U2Ir2In (P4/mbm), (100) surface, 11.4 Å film by HSE06 → magnetic moment per atom 0.89 Bohr magnetons per atom
tetragonal Mn2HoSi2 (I4/mmm) by LDA → magnetic moment per atom 0.71 Bohr magnetons per atom; vs experiment: saturation moment per atom 1.33 μB (ThCr2Si2 type, powder, 4.2 K, at 20 kOe, Faraday method)